Simulation summary

## In3AlGaN2As3 (Cm), (010) surface, 3.9 Å film
DFT (PBE) results
conduction band minimum below the vacuum level: 3.65 eV

## Ca2N, (11-20) film, about 9 Å thick, with Ba for the outermost Ca
DFT (PBEsol) results
DOS within ~0.2 eV of E_F: 0.364 states/eV per atom

## BaPbS2(11-20) surface (R-3m), t_film = 6.5 Å
SevenNet-0 (machine-learned potential) results
surface energy γ: 0.56 J/m2

## ZnCdAl4Se8 (C2)
DFT (PBEsol) results
theoretical electronic band gap: 2.07 eV

## NaCuAs(11-20) surface (P6_3/mmc), t_film = 4.1 Å
DFT (PBE) results
theoretical electronic band gap: 0.00 eV

## tetragonal SrC2 (I4/mmm), Y substituting for Sr, 1 in 8
WC results
remark: doubtful: it includes the strain energy of another functional's geometry
substitution energy: -0.40 eV

## YInScAlO6 (R3), Zn substituting for Al, 1 in 4
HSE06 hybrid DFT results
theoretical maximum gap around the Fermi energy: 4.310 eV
theoretical energy gap between occupied and unoccupied states: 0.000 eV
net spin magnetic moment per cell: 1 μ_B
maximum spin magnetic moment on a single atom: 0.128 μ_B

## NaBiTi2O6 (R3), neutral Ti vacancy (V_{Ti}) (6-fold site), vs. pure elements, 30 atoms/cell
DFT (PBEsol) results
remark: doubtful: it includes the strain energy of another functional's geometry
energy of formation: 13.12 eV

## AlGa2As3 (Imm2), Fe substituting for Ga, 1 in 10
r2SCAN meta-GGA results
theoretical maximum gap around the Fermi energy: 0.531 eV
theoretical energy gap between occupied and unoccupied states: 0.531 eV

## TiCrCl6 (R3), sheet, layer number N = 1
rev-vdW-DF2 results
⟨d_NN⟩: 2.369 Å
height difference Δz between the highest and lowest atoms: 2.721 Å
unit cell dimension a: 6.098 Å

## AlN (F-43m)
HSE06@PBE results
theoretical electronic band gap: 4.59 eV
lab value: band gap = 5.34 eV (zincblende)

## La4N3H3(100) surface (P2/m), t_film = 12.0 Å
DFT (PBEsol) results
surface energy γ: 0.71 J/m2